DFT results

MgHg3TeSe3 (Cm); HSE06; calculated Eg (direct) 0.409 eV